[GGA-PBEsol] FeCoNiB3 (Pm), neutral antisite Co on the Fe sublattice (site 1 of 2), 48-atom cell, from the pure elements: formation energy E_f = 0.07 eV
[MACE-MPA-0 (machine-learned potential)] RbMgAuTe2 (C2/m), neutral Rb vacancy, 30-atom cell, from the pure elements: formation energy E_f = 1.82 eV
[HSE06 hybrid DFT] ZrOsAs (P31m), neutral antisite Zr on the Os sublattice, 27-atom cell, from the pure elements (remark: doubtful: it includes the strain energy of another functional's geometry): formation energy E_f = 0.04 eV
[optB86b-vdW] La2InSi2 (P4/mbm), neutral Si vacancy defect, 30-atom cell, from the pure elements (remark: doubtful: it includes the strain energy of another functional's geometry): formation energy E_f = 1.42 eV